HSE06 run on alpha-alumina (R-3c, #167), F_O–Zn_Al complex, charge +1, spin 1/2, about C1 symmetry, nucleus: O with 3 Al at 1.91 to 2.00 Å, with the most spin finished: net p spin on the atom (in its PAW sphere) = 0.586 electrons
HSE06 run on C (Fd-3m), O on C's site next to S on C's site, charge +1, spin 1/2, about Cs symmetry, nucleus: O with 2 C at 1.39 Å, part of the defect, 2.02 Å from the atom with the most spin finished: net p spin on the atom (in its PAW sphere) = 0.055 electrons
HSE06 run on monoclinic hafnium oxide, N_O–Sc_Hf complex, charge +1, spin 1/2, on the O site with 3 Hf at a mean 2.08 Å, about C1 symmetry, nucleus: O with 1 N at 1.39 Å, 2 Hf at 2.25 to 2.26 Å and 1 Sc at 2.26 Å, 1.39 Å from the atom with the most spin finished: net p spin on the atom (in its PAW sphere) = 0.080 electrons
HSE06 run on wurtzite gallium nitride, W_i, charge +1, spin 1/2, about Cs symmetry, nucleus: N with 3 Ga at 1.96 to 2.00 Å and 1 W at 2.15 Å, 2.15 Å from the atom with the most spin, mean of 2 alike finished: net p spin on the atom (in its PAW sphere) = 0.035 electrons
HSE06 run on sinoite (disilicon dinitride oxide), Ni_Si, charge 0, spin 2, about C1 symmetry, nucleus: N with 2 Si at 1.70 Å and 1 Ni at 1.84 Å, 1.84 Å from the atom with the most spin finished: net p spin on the atom (in its PAW sphere) = 0.211 electrons
HSE06 run on α-quartz germanium dioxide, Al_Ge–Si_Ge complex, charge +1, spin 1, about C1 symmetry, nucleus: O with 1 Si at 1.70 Å and 1 Al at 1.82 Å, 2.87 Å from the atom with the most spin finished: net p spin on the atom (in its PAW sphere) = 0.619 electrons
HSE06 run on HZO (Pc, #7), Ga_Hf–N_O complex, polar orthorhombic phase, Hf and Zr in alternate (001) planes, charge +1, spin 1/2, on the O site with 2 Hf and 1 Zr at a mean 2.11 Å, about C1 symmetry, nucleus: O with 2 Zr at 1.97 to 2.04 Å, 2.79 Å from the atom with the most spin finished: net p spin on the atom (in its PAW sphere) = 0.014 electrons
HSE06 run on monoclinic zirconia (P21/c, #14), Sc_Zr–Ta_Zr complex, charge +1, spin 1/2, about C1 symmetry, nucleus: O with 3 Zr at 2.05 to 2.20 Å, 2.71 Å from the atom with the most spin finished: net p spin on the atom (in its PAW sphere) = 0.048 electrons
HSE06 run on β-Ga2O3 (C2/m), Pd on Ga's site, charge 0, spin 1/2, on the Ga site with 6 O at a mean 2.00 Å, about C1 symmetry, nucleus: O with 2 Ga at 1.81 to 1.89 Å and 1 Pd at 2.17 Å, 2.17 Å from the atom with the most spin finished: net p spin on the atom (in its PAW sphere) = 0.133 electrons
HSE06 run on wurtzite aluminum nitride, O_N–Si_Al complex, charge +1, spin 1/2, about Cs symmetry, nucleus: O with 3 Al at 1.82 Å, part of the defect, 2.6 Å from the atom with the most spin (remark: this charge is never the stable one) finished: net p spin on the atom (in its PAW sphere) = 0.092 electrons
HSE06 run on periclase (magnesium oxide), Al_Mg–Sc_Mg complex, charge +1, spin 1/2, about C2v symmetry, nucleus: O with 6 Mg at 2.08 to 2.13 Å, 3.62 Å from the atom with the most spin, mean of 4 alike finished: net p spin on the atom (in its PAW sphere) = 0.001 electrons
HSE06 run on bixbyite indium oxide (Ia-3, #206), Al_In–Ga_In complex, charge +1, spin 1/2, on the In site with 6 O at a mean 2.18 Å and the In site with 6 O at a mean 2.19 Å, about C1 symmetry, nucleus: O with 1 Al at 2.05 Å, 1 Ga at 2.06 Å and 2 In at 2.30 to 2.36 Å, 2.53 Å from the atom with the most spin finished: net p spin on the atom (in its PAW sphere) = 0.101 electrons
HSE06 run on α-quartz SiO2 (P3221), interstitial Ir, charge +2, spin 1/2, about C1 symmetry, nucleus: O with 2 Si at 1.62 to 1.64 Å, 2.78 Å from the atom with the most spin finished: net p spin on the atom (in its PAW sphere) = 0.020 electrons
HSE06 run on boron nitride (F-43m, #216), V_B–H_i complex, charge -1, spin 1/2, about Cs symmetry, nucleus: N with 3 B at 1.52 to 1.53 Å, with the most spin finished: net p spin on the atom (in its PAW sphere) = 0.459 electrons
HSE06 run on tetragonal strontium titanate (I4/mcm, #140), Mg_Ti–H_i complex, charge 0, spin 1/2, about C1 symmetry, nucleus: O with 2 Ti at 1.92 to 2.05 Å and 2 Sr at 2.66 to 2.69 Å, 2.55 Å from the atom with the most spin (remark: this charge is never the stable one; some of the distortion may be the host's own) finished: net p spin on the atom (in its PAW sphere) = 0.124 electrons
HSE06 run on hexagonal lanthanum oxide, Cu_La, charge +2, spin 1, about C1 symmetry, nucleus: O with 3 La at 2.28 to 2.36 Å, 3.23 Å from the atom with the most spin (remark: a lower, rearranged state exists) finished: net p spin on the atom (in its PAW sphere) = 0.045 electrons
HSE06 run on beta-silicon nitride, Pd_Si, charge 0, spin 1, about C1 symmetry, nucleus: N with 2 Si at 1.71 to 1.72 Å and 1 Pd at 1.88 Å, 1.88 Å from the atom with the most spin (remark: the ground state is unsure) finished: net p spin on the atom (in its PAW sphere) = 0.211 electrons
HSE06 run on hafnon (hafnium silicate), Al_Si–Al_Si complex, charge -1, spin 1/2, about Cs symmetry, nucleus: O with 1 Si at 1.63 Å and 2 Hf at 2.11 to 2.30 Å, 2.79 Å from the atom with the most spin, mean of 2 alike (remark: this charge is never the stable one) finished: net p spin on the atom (in its PAW sphere) = 0.025 electrons
HSE06 run on 4H-silicon carbide, Be_Si–F_i complex, 4H polytype, charge 0, spin 1/2, on the hexagonal site of Si, about Cs symmetry, nucleus: Be with 1 F at 1.52 Å and 2 C at 1.71 Å, part of the defect, 2.46 Å from the atom with the most spin finished: net p spin on the atom (in its PAW sphere) = 0.011 electrons
HSE06 run on cubic yttrium oxide, Ni_Y, charge 0, spin 1/2, on the Y site with 6 O at a mean 2.28 Å, about Ci symmetry, nucleus: O with 3 Y at 2.20 to 2.25 Å and 1 Ni at 2.33 Å, 2.33 Å from the atom with the most spin, mean of 2 alike finished: net p spin on the atom (in its PAW sphere) = 0.054 electrons
HSE06 run on diamond-cubic germanium, C_Ge–N_Ge complex, at the measured lattice, charge 0, spin 1/2, about C3v symmetry, nucleus: N with 3 Ge at 1.94 to 1.95 Å, part of the defect, 3.61 Å from the atom with the most spin finished: net p spin on the atom (in its PAW sphere) = 0.004 electrons